SrVSiO5 (C2/c, no. 15) | r2SCAN+U | elastic constant (C44) 27.2 GPa | elastic constant (C55) 98.8 GPa | elastic constant (C66) 59.5 GPa | elastic constant (C15) 51.0 GPa | elastic constant (C25) 5.3 GPa | elastic constant (C35) -29.1 GPa
Rb2Mn(SeO4)2·6H2O (P21/c) | r2SCAN+U | hole mass (at 5° from a) 25 m_e
Ba2OS (Pmn21, no. 31) | r2SCAN+rVV10 | elastic constant (C11) 96.7 GPa | elastic constant (C12) 40.9 GPa | elastic constant (C13) 29.9 GPa | elastic constant (C22) 99.9 GPa | elastic constant (C23) 34.5 GPa | elastic constant (C33) 77.0 GPa
K3Ag2NiBr9 (P21/m) | r2SCAN+U+rVV10 | volume 28.4 Å³/atom
MgPd9Te2 (P4/mmm, no. 123) | r²SCAN | unscreened plasma energy of free electrons 2.88 eV | least unscreened plasma energy over polarisations 1.66 eV | plasmonic quality −ε1/ε2 at 633 nm 0.23 | sunlight absorbed by an opaque piece 38 % | daylight through a 10 nm film 18 % | width of hyperbolic range 0.00 eV
beta-Zn3As2O6 | r²SCAN | distance to the next valence band 0.00 eV
C8H8CuN14O4 (P21/c, no. 14) | r2SCAN+rVV10 | energy above hull 261 meV/atom | cohesive energy 4.80 eV/atom | density 2.00 g/cm³
CsMo3Se3 (P63/m) | r2SCAN+rVV10 | absorption of a small sphere in water (400 to 700 nm) 5.6 μm²/μm³ | absorption of a small sphere in water (700 to 1350 nm) 1.0 μm²/μm³
PtCu4Ga (P-3m1, no. 164) | r²SCAN | field gradient Vzz (Ga) -7.77 ×10²¹ V/m² | field gradient's asymmetry (Ga) 0.00 | quadrupole coupling size (Ga) 32.1 MHz | highest NQR line (Ga) 16.1 MHz
SrLaCo2Si2 (P4mm, no. 99) | r²SCAN | net moment 0.00 μB/atom
LaMnPt2 (R-3m, no. 166) | r²SCAN | field gradient Vzz (La) -8.63 ×10²¹ V/m² | field gradient's asymmetry (La) 0.04 | quadrupole coupling size (La) 43.0 MHz | highest NQR line (La) 9.21 MHz | field gradient Vzz (Mn) 6.82 ×10²¹ V/m² | field gradient's asymmetry (Mn) 0.09
Ag5Sb (P-62m, no. 189) | r²SCAN (remark: metallic, and in good metals electrons carry most of the heat) | bulk over shear modulus 4.26 | longitudinal sound speed 3.48 km/s | transverse sound speed 1.47 km/s | mean sound speed 1.66 km/s | Debye temperature 187 K | minimum lattice thermal conductivity 0.51 W/(m K)
Fr5AuO2Te (P4/mmm, no. 123) | r2SCAN+rVV10 | electron mass (in the ab plane) 0.61 m_e | electron mass (along c) 0.36 m_e
CsRbSiSe2S (C2/m, no. 12) | r2SCAN+rVV10 | quadrupole coupling size (S) 20.6 MHz | highest NQR line (S) 10.8 MHz
Co4ZnGe6 (I-42m, no. 121) | r²SCAN | shear modulus 75.0 GPa | Young's modulus 192 GPa | Poisson ratio 0.28 | density 7.73 g/cm³ | hydrostatic bulk modulus 145 GPa | universal anisotropy index 0.35
Mg2Ta2FeCoIr2 (P-4m2, no. 115) | r²SCAN (remark: metallic, and in good metals electrons carry most of the heat) | bulk over shear modulus 1.93 | longitudinal sound speed 4.75 km/s | transverse sound speed 2.63 km/s | mean sound speed 2.93 km/s | Debye temperature 356 K | minimum lattice thermal conductivity 0.93 W/(m K)